DFT results

monoclinic HfO2 [P21/c], interstitial Cr by r2SCAN meta-GGA → distance from the Cr atom to its nearest neighbour, O (charge -2) 1.95 Å